DFT results

Within r²SCAN+rVV10, Ca4(O2)F6 (P63/mmc) is found to have a compression modulus of 90 GPa.

Within r²SCAN, from the optical spectrum, Al7MgCu24S32 (P-43m) (wavelength: 555, thickness: 200) is found to have a plasma frequency ω_p of the free electrons of 2.77 eV.

CaC6 (R-3m) was studied in r2SCAN meta-GGA, where its magnetic moment equals 0.00 μ_B/atom.

Within r2SCAN meta-GGA, ordered Ca3Al2Sb3.75As0.25 (Pm) is found to have a mass per unit volume of 4.14 g cm⁻³, an energy above the convex hull of competing phases of 5 meV per atom and an E_coh per atom of 3.50 eV/atom.

V3N (P21) was studied in r2SCAN meta-GGA, where its mass per unit volume equals 6.17 g cm⁻³, its E_coh per atom equals 5.50 eV/atom and its DOS at E_F equals 0.544 per eV per atom. In the lab, V3N (phase not stated) shows a density of 5.987 g/cm³ (X-ray density).

Al2MgSiN4 (I-42m) was studied in r2SCAN meta-GGA, where its average volume per atom equals 10.5 Å3/atom.

Within r²SCAN+rVV10, a (111)-oriented surface of Ir2CoS4 (Fd-3m) is found to have an E_surf of 1.67 J/m2.

Fe5Nb4Sb4 (P-43m) was studied in r2SCAN meta-GGA, where its maximum local magnetic moment equals 2.06 Bohr magnetons, its μ_0M_s equals 0.11 T and its magnitude of the spin polarisation P at the Fermi energy equals 11 %.

Sr2TiO3 (Immm) was studied in r2SCAN meta-GGA, where its magnetic moment equals 0.00 μ_B/atom.

V2PbBaO7 (Cc) was studied in r2SCAN meta-GGA, where its ε_∞ (r2SCAN) equals 4.28.

Within r2SCAN meta-GGA, Ga3Ni2Ca3 (Cmcm) is found to have a ΔH_f of -0.45 eV/atom.

Within r²SCAN+rVV10, In2NaSe2 (R-3m) is found to have a ΔH_f of -0.83 eV/atom.

ZrSrN2 (R-3m) was studied in r2SCAN meta-GGA, where its average volume per atom equals 14.6 Å3/atom.

Ti4MgGeN4 (P63/mmc) was studied in r2SCAN meta-GGA, where its 300 K resistivity of 8-nm-wide square nanowires calculated with the r²SCAN functional equals 219.3 μΩ cm.

Within optB86b-vdW, Bi2RuSb2I2 (Cm) is found to have an average volume per atom of 33.1 Å3/atom.

Cu3RbO2 (C2/m) (temperature: 300) was studied in Boltzmann equation in the hybrid HSE06, where its mean phonon thermal conductivity at 300 K from Boltzmann transport with the HSE06 hybrid functional equals 0.78 W m-1 K-1, its lattice thermal conductivity along the least conductive direction at 300 K (BTE, HSE06) equals 0.55 W m-1 K-1, its highest-to-lowest directional ratio of lattice thermal conductivity κ_l at 300 K obtained by solving the BTE with HSE06 equals 2.11, its phonon ⟨Γ/ω⟩ at 300 K (HSE06, BTE) equals 2.99 % and its off-diagonal share of the lattice thermal conductivity at 300 K in an HSE06 BTE calculation equals 17.35 %.

Within r²SCAN+rVV10, bismuth copper oxysulfide (BiCuOS) (P4/nmm) is found to have a mass per unit volume of 8.42 g cm⁻³, an energy above the convex hull of competing phases of -32 meV per atom and an E_coh per atom of 3.96 eV/atom.

Within r2SCAN meta-GGA, Zn2CdTe3 (Cc) is found to have an average volume per atom of 30.6 Å3/atom.

A (211)-oriented surface of rutile-type osmium(IV) oxide was studied in r2SCAN meta-GGA, where its E_surf equals 1.85 J/m2.

KCuS (Pnma) was studied in r²SCAN+rVV10, where its theoretical electronic band gap equals 1.87 eV.

Ta6Rb8O19 (I4/m) (temperature: 300) was studied in Boltzmann equation in r²SCAN, where its κ_l,avg at T = 300 K (r²SCAN) equals 0.59 W m-1 K-1, its lattice thermal conductivity along the least conductive direction at 300 K (BTE, r2SCAN) equals 0.57 W m-1 K-1, its anisotropy factor κ_lat(max)/κ_lat(min) at T = 300 K from the BTE with the r2SCAN meta-GGA equals 1.08, its mean relative phonon linewidth at 300 K (BTE, r2SCAN) equals 3.60 % and its off-diagonal share of the lattice thermal conductivity at 300 K from r2SCAN Boltzmann transport equals 30.00 %.

Within r²SCAN, quasi-harmonic to first order, Os12GeSi11 (P3) is found to have an average linear CTE at 300 K (r2SCAN) of 4.3 10⁻⁶/K, a linear thermal expansivity α averaged from 300 K to 1000 K using the r2SCAN meta-GGA of 4.7 10⁻⁶/K, a r2SCAN-calculated mean Grüneisen constant at 300 K of 1.07 and an α_V B_T (300 K, r²SCAN) of 2.83 MPa/K.

YCs3Sb2 (Ibam) (temperature: 300) was studied in Boltzmann equation in r²SCAN, where its κ_l,avg at T = 300 K (r²SCAN) equals 0.47 W m-1 K-1, its lattice thermal conductivity along the least conductive direction at 300 K (BTE, r2SCAN) equals 0.37 W m-1 K-1, its anisotropy factor κ_lat(max)/κ_lat(min) at T = 300 K from the BTE with the r2SCAN meta-GGA equals 1.84, its mean relative phonon linewidth at 300 K (BTE, r2SCAN) equals 4.02 % and its off-diagonal share of the lattice thermal conductivity at 300 K from r2SCAN Boltzmann transport equals 16.35 %.

Within r2SCAN meta-GGA, Cu3Ni5Mn2Gd2 (R3m) is found to have an average volume per atom of 14.1 Å3/atom.